r2SCAN with HSE06 band edges + a polaron self-interaction correction gives Sc on Zn's site in zinc-blende ZnS (F-43m) (remark: less sure for a partly filled d or f shell; the host's gap may be too narrow; this method missed its lab check) an ε(+/0) − E_v of 2.63 eV and an E_c − ε(+/0) of 0.74 eV. In experiments on ZnS (phase not stated), the defect level below the conduction band is 0.35 eV (for Sc, donor, Zn site) and the defect level below the conduction band is 0.35 eV (for Sc, donor, on Zn site).

DD-RSH-CAM gives interstitial C in rock-salt PbSe (Fm-3m) (remark: a lower state may be missing; spin-orbit coupling matters here, and is left out; a charge may not be stable; this method missed its lab check) an ε(0/2-) − E_v of 0.42 eV and an E_c − ε(0/2-) of 0.11 eV.